Computed values

A neutral Cl monovacancy (v_Cl) in VCl3 (vanadium(III) chloride) (P-31m, trigonal) (periodic cell with 24 atoms) was studied in MS1, where its total spin moment ms of the cell equals 13 μ_B and its highest spin moment of any atom equals 2.182 μ_B.
A (100) slab of Ni5Fe4 (≈11-Å-thick layer, film plane {110} in the underlying cubic frame) was studied in r2SCAN, where its magnetic moment equals 1.7 Bohr magnetons per atom.